DFT results

Ge1 Si3 [#187] / GGA-PBEsol / G$_{VRH}$ 58.61 GPa / VRH Young's modulus 143.8 GPa / elastic tensor component C$_{11}$ 176.0 GPa / elastic tensor component C$_{12}$ 50.58 GPa / elastic tensor component C$_{13}$ 33.44 GPa
Mo3 Ni1 [#223] / PET-OMat-S (machine-learned potential) / G$_{VRH}$ 84.99 GPa / VRH Young's modulus 227.8 GPa / elastic tensor component C$_{11}$ 395.5 GPa / elastic tensor component C$_{12}$ 159.4 GPa / elastic tensor component C$_{44}$ 68.05 GPa / Γ-point frequency of the computational cell's topmost phonon branch 286.2 cm^-1
Cr1 Rh2 [#63] / SevenNet-0 (machine-learned potential) (remark: doubtful: it relaxed to a cell whose proportions differ from the given one's by over 8%) / G$_{VRH}$ 28.13 GPa / VRH Young's modulus 81.13 GPa / Poisson's ratio (Voigt–Reuss–Hill average) 0.442 / polycrystalline P-wave velocity 5.057 km/s / polycrystalline transverse sound velocity 1.627 km/s / θ$_{D}$ from elastic constants 232.0 K
Hf2 Pt6 Sr3 Ti1 [#65] / PET-OMat-S (machine-learned potential) / G$_{VRH}$ 33.29 GPa / VRH Young's modulus 88.96 GPa / Γ-point frequency of the computational cell's topmost phonon branch 217.4 cm^-1 / ΔH$_{mix}$ relative to SrHfPt$_{2}$ (P4/mmm) and SrTiPt$_{2}$ (P4/mmm) 4.894 meV per atom / Poisson's ratio (Voigt–Reuss–Hill average) 0.336 / polycrystalline P-wave velocity 3.359 km/s